Simulation summary

| Compound | Space group | Method | ρ [g/cm3] | avg. NN distance r_NN [Å] | ⟨d_NN⟩ (Zn site, 10-fold coordination) [Å] |
|---|---|---|---|---|---|
| CuMg₄Zn | I422, tetragonal | r2SCAN | 3.380 | 2.709 | 2.733 |